r²SCAN+rVV10 gives bare Nb(110) following oxygen adsorption, 6.5 × 10¹⁴ cm⁻² O added (A = 0.92 nm² per surface cell) a number of back bonds broken in the simulation cell of 0.
r²SCAN+rVV10 predicts that fluorinated α-Al2O3 (0001) surface with 15.3 bridging F/nm², after uptake of 2.9 HF/nm² (A = 1.37 nm² per surface cell) (remark: a rebuilt layer, which a real surface needn't reach) has a number of back bonds broken in the simulation cell of 7.
r²SCAN+rVV10 gives bare W(110) following iodine adsorption, 3.5 × 10¹⁴ cm⁻² I added (A = 0.85 nm² per surface cell) a number of back bonds broken in the simulation cell of 0.
r²SCAN+rVV10 gives Si0.5Ge0.5(100) with 6.5 O atoms per nm² adsorbed onto its 2×1 phase of doubly Cl-occupied dimers (one Cl on each atom) (A = 1.23 nm² per surface cell) (remark: a rebuilt layer, which a real surface needn't reach; one random arrangement of the alloy) a number of back bonds broken in the simulation cell of 21.
r²SCAN+rVV10 gives ZrN(100) + 9.5 I/nm² (adsorbed on the bare surface) (A = 0.84 nm² per surface cell) a number of back bonds broken in the simulation cell of 0.
r²SCAN+rVV10 gives bare Ru(0001) following iodine adsorption, 1.3 × 10¹⁴ cm⁻² I added (A = 0.76 nm² per surface cell) a number of back bonds broken in the simulation cell of 0.
r²SCAN+rVV10 predicts that fluorinated m-ZrO2(001) [7.5 bridging F nm⁻², 3.7 O nm⁻² → 2 F each] (A = 1.07 nm² per surface cell) has a number of back bonds broken in the simulation cell of 0.
r²SCAN+rVV10 predicts that initially bare 4H-SiC(11-20), after adsorbing 18.6 F per nm² (1.07 nm² cell) (remark: a rebuilt layer, which a real surface needn't reach) has a number of back bonds broken in the simulation cell of 16.
r²SCAN+rVV10 gives bare Co(0001) following hydrogen adsorption, 1.6 × 10¹⁴ cm⁻² H added (A = 0.63 nm² per surface cell) a number of back bonds broken in the simulation cell of 0.
r²SCAN+rVV10 gives diamond(100)-(2×1), with one H on each dimer atom, after replacing 7.9 H per nm² by Cl (1.01 nm² cell) a number of back bonds broken in the simulation cell of 0.
r²SCAN+rVV10 predicts that NbN(100) + 7.7 H/nm² (adsorbed on the bare surface) (A = 0.78 nm² per surface cell) (remark: a rebuilt layer, which a real surface needn't reach) has a number of back bonds broken in the simulation cell of 5.
r²SCAN+rVV10 predicts that rearranged fluorinated hex-La2O3(0001) carrying F and 5.0 adsorbed HF per nm² (A = 1.20 nm² per surface cell) (remark: a rebuilt layer, which a real surface needn't reach) has a number of back bonds broken in the simulation cell of 12.